Task: estimate the PBEsol+U+SOC result for C4H12CuN2O4 (P21/c) (at 0.5 GPa).
Answer: maximum site-projected spin moment 0.637 μ_B and largest magnitude of the atomic orbital moment μ_L 0.040 μ_B

Q: What does PBEsol+SOC give for URb2Br6 (Fm-3m) ((001) biaxial strain, ε_∥ = +4.5%, ε_⊥ = 0)?
A: The maximum site-projected spin moment is 1.658 μ_B and the largest magnitude of the atomic orbital moment μ_L is 3.332 μ_B.

Task: estimate the DFT-r2SCAN result for Mn2Cd2SeTe3 (P3m1) (keeping the Cd2Zn2SeTe3 lattice).
Answer: maximum site-projected spin moment 4.451 μ_B

Q: What does DFT-PBEsol give for AcFeO6I (P312)?
A: The maximum site-projected spin moment is 0.000 μ_B.

Q: What does DFT-r2SCAN give for FeTeCl7 (P1)?
A: The maximum site-projected spin moment is 3.874 μ_B.

Q: What does DFT-PBEsol give for FeAgClBr3 (P1)?
A: The maximum site-projected spin moment is 3.612 μ_B.

Q: What does HSE06+D3(BJ) give for Mo2NbSe4Te2 (P-6m2) (+0.8% [11-20] uniaxial strain)?
A: The maximum site-projected spin moment is 0.333 μ_B.

Task: estimate the SOGGA11 result for ZnMnF4 (P-1) (remark: not the ground state).
Answer: maximum site-projected spin moment 4.652 μ_B

Q: What does N12 give for CrAlCa2F10 (P-1) (at 6 GPa)?
A: The maximum site-projected spin moment is 2.752 μ_B.

Q: What does LDA (VWN) give for CsCrSe2 (R-3m)?
A: The maximum site-projected spin moment is 2.897 μ_B.

Task: estimate the AK13 result for TlFeO3 (R-3).
Answer: maximum site-projected spin moment 2.418 μ_B

Task: estimate the r2SCAN+rVV10 result for MnNaKCl6 (P312).
Answer: maximum site-projected spin moment 2.982 μ_B